DFT results

LiCd2GaS4 (space group I-42m) (cell parameters taken from LiZn2GaS4) was studied in B3LYP, where its theoretical bandgap energy equals 3.8 eV.
MgPb2SnTe4 (space group C2/m) was studied in r2SCAN, where its theoretical bandgap energy equals 0.6 eV.
Within HSE06, InAl2GaAsBi3 (space group Pm) (at 3 GPa) is found to have a theoretical bandgap energy of 0.0 eV.
Lu2Mn3NiSn4 (space group C222) was studied in r2SCAN, where its theoretical bandgap energy equals 0.0 eV.
Within PBEsol, GeS2 (space group Pna21) is found to have a theoretical bandgap energy of 2.2 eV. In the lab, GeS2 (amorphous) shows an optical gap of 3.2 eV (298 K, approximate).
Within PBEsol+SOC, EuFCl (space group P4/nmm) is found to have a theoretical bandgap energy of 0.3 eV.
Y3CdAl3Ge2 (space group P-62m) was studied in HSE03, where its theoretical bandgap energy equals 0.0 eV.
Within HSE06, Zr2CB (space group Pmma) is found to have a theoretical bandgap energy of 0.0 eV.
Within HSE06, AlGa3CO4 (space group Cc) is found to have a theoretical bandgap energy of 4.5 eV.
Within r2SCAN+SOC, Ba3Sr3SSe3Te2 (space group Cm) is found to have a theoretical bandgap energy of 2.0 eV.
NbVWSi6 (space group Fmm2) was studied in HSE06, where its theoretical bandgap energy equals 0.0 eV.
RbNaZnS2 (space group C2/c) (+3.6% shear strain between [010] and [100]) was studied in RS-DDH+SOC, where its theoretical bandgap energy equals 4.2 eV.
Within r2SCAN, RaSrBr4 (space group R-3m) (+3% biaxial strain in the (0001) plane) is found to have a theoretical bandgap energy of 4.7 eV.
Within HSE06, CaZnF5 (space group C2/c) (cell parameters taken from SrZnF5) is found to have a theoretical bandgap energy of 0.0 eV.
Ti2Ni (space group I4/mmm) was studied in AM05, where its theoretical bandgap energy equals 0.0 eV.
Fe3Ge (space group Fm-3m) (-2.4% uniaxial strain along [111]) was studied in PBEsol+SOC, where its theoretical bandgap energy equals 0.0 eV.
LaCoNiP2 (space group I-4m2) (-1% biaxial strain in the (001) plane) was studied in HSE06, where its theoretical bandgap energy equals 0.0 eV.
Within HSE06, Cd2YSnN (space group P4/mmm) is found to have a theoretical bandgap energy of 0.0 eV.
PbMnF6 (space group R-3m) was studied in QSGW, where its theoretical bandgap energy equals 6.8 eV.
Within WC, Al5As3Sb2 (space group Imm2) is found to have a theoretical bandgap energy of 0.7 eV.
stannite Cu2HgGeTe4 was studied in r2SCAN0, where its theoretical bandgap energy equals 1.1 eV.
BaSrZn2SiGe (space group P3m1) was studied in HSE06, where its theoretical bandgap energy equals 0.0 eV.
TaZnGaGe (space group I-4m2) was studied in SCAN, where its theoretical bandgap energy equals 0.0 eV.
Within PBEsol, MgCd2ZnS4 (space group P-42m) is found to have a theoretical bandgap energy of 1.7 eV.